First-principles data

Compound & Symmetry & Functional & Magnetic moment [μ_B/atom] \\
\hline
Y$_{2}$Zn$_{16}$In & R3m, #160 & r2SCAN & 0.00 \\